Q: What does r2SCANh give for CdZn2S3 (Cmc2_1, orthorhombic)?
A: The calculated Eg (direct) is 2.92 eV, the calculated electronic band gap Eg with SOC included is 2.90 eV, the density ρ is 4.41 g/cm³ and the energy relative to the most stable decomposition products is 5 meV per atom.